r2SCAN meta-GGA run on ZrCoGe in P4/nmm, (100) surface, 3.8 Å film finished: calculated E_g = 0.00 eV